When the (311) L12 Fe₃Pt surface (6.6 Å film) is calculated with r2SCAN+rVV10, the net spin moment is 2.40 Bohr magnetons per atom. We ran DFT-PBEsol on a (111)-oriented surface of MnSb₂ (manganese antimonide) (space group Pa3̄) (11.2 Å film) and found that its net spin moment is 0.99 Bohr magnetons per atom. We ran DFT-r2SCAN on a (111) film of Pt (about 9 Å thick, with Ni for the outermost Pt) and found that its net spin moment is 0.58 Bohr magnetons per atom. When a slab cut parallel to the (101̄1) plane of Cr₂Pd₂C (chromium palladium carbide) (about 7 Å thick (on the ordered crystal's own axes), with Mn for the outermost Cr) is calculated with DFT-r2SCAN, the net spin moment is 1.07 Bohr magnetons per atom. When a (001)-oriented surface of Ru-Ir-Co compound Ru₅Ir₆Co (space group Immm) (5.7 Å film) is calculated with r2SCAN+rVV10 (remark: doubtful), the net spin moment is 0.30 Bohr magnetons per atom. We ran DFT-PBEsol on the (001) surface of wolframite-type FeVO4 (space group P2/c) (9.5 Å film) (remark: not the ground state) and found that its net spin moment is 0.83 Bohr magnetons per atom. When CsRbIrClBr₅ (space group Imm2) is calculated with AM05 (remark: doubtful: the smearing may have much effect on the result), the net spin moment is 0.12 Bohr magnetons per atom. We ran DFT-PBEsol on a (001)-oriented surface of Mn-Pd compound MnPd₁₀ (space group C2/m) (11.8 Å film) and found that its net spin moment is 0.47 Bohr magnetons per atom. When a slab cut parallel to the (100) plane of BaMnCoP₂ (barium manganese cobalt phosphide) (about 8 Å thick, with Ti for the outermost Mn) is calculated with DFT-PBEsol, the net spin moment is 0.30 Bohr magnetons per atom. When UCuGe (space group P-6m2) is calculated with DFT-HSE06, the net spin moment is 0.93 Bohr magnetons per atom. When the Co-Ga compound Co₅Ga (space group C2/m) is calculated with DFT-HSE06, the net spin moment is 1.49 Bohr magnetons per atom. We ran DFT-r2SCAN on a slab cut parallel to the (001) plane of Rh-Pt compound RhPt₂ (about 12 Å thick, with Ni for the outermost Pt) and found that its net spin moment is 0.82 Bohr magnetons per atom.